According to r2SCAN meta-GGA, Ga₂PSb (F-43m) has a formation energy per atom of -0.29 eV atom⁻¹.

At the LAK level, Fe₂Pt (P-3m1) (remark: doubtful: it includes the strain energy of another functional's geometry) shows a formation energy per atom of -0.07 eV atom⁻¹.